{"compound": "In2Ga2AlN5", "space_group": "I-4m2", "method": "HSE06", "calculated smallest direct gap [eV]": 1.985}
{"compound": "HfZr", "space_group": "P-6m2", "method": "PBE", "density of states within about 0.2 eV of the Fermi level [states/eV per atom]": 0.906, "mean Fermi velocity [10⁵ m/s]": 3.164}
{"compound": "Al2PAs", "space_group": "Pmn21", "method": "MACE-MPA-0 (machine-learned potential)", "remark": "without LO-TO splitting", "highest zone-center phonon [cm-1]": 405}
{"compound": "BaNiSnTe4", "space_group": "I-4", "system": "(001) plane strained biaxially by -0.75%", "method": "PBE", "lattice constant a [Å]": 9.030, "lattice constant c [Å]": 5.478, "density [g/cm³]": 6.135, "mean distance to the nearest neighbour [Å]": 2.753, "shortest distance from Ni to its first shell of neighbours [Å]": 2.564, "longest distance from Ni to its first shell of neighbours [Å]": 2.739}
{"compound": "CoNiC2", "space_group": "P4/mmm", "method": "MACE-MPA-0 (machine-learned potential)", "formation energy [eV/atom]": 1.3}
{"compound": "Ga5AlN6", "space_group": "Cm", "system": "(001) plane strained biaxially by -0.8%", "method": "PET-OMAD-S (machine-learned potential)", "energy relative to the unstrained cell [meV/atom]": 1.555, "mean in-plane stress, positive in tension [GPa]": -2.786}
{"compound": "AuPd", "space_group": "P63/mmc", "method": "MACE-MPA-0 (machine-learned potential)", "volume [Å³/atom]": 20}
{"compound": "WReS2Te2", "space_group": "P-6m2", "method": "PBE+D3(BJ)", "volume [Å³/atom]": 20}
{"compound": "tin(IV) sulfide", "space_group": "I-42d", "system": "under biaxial strain of +2.4% in the (001) plane, other dimensions fixed", "method": "PBE", "static dielectric constant": 9, "experiment": "unstrained SnS2 (P-3m1): static permittivity 17.8 (in the basal plane, infrared reflectivity)"}
{"compound": "Ga7P5As2", "space_group": "R3m", "method": "LAK", "hole mass (harmonic mean over directions) [m_e]": 0.230}
{"compound": "Cd3F2Br4", "space_group": "I4/mmm", "method": "r2SCAN", "remark": "doubtful: it includes the strain energy of another functional's geometry", "formation energy [eV/atom]": -1.4}
{"compound": "InGa4P5", "space_group": "I-4m2", "method": "PET-OMAD-S+D3(BJ) (machine-learned potential)", "volume [Å³/atom]": 21}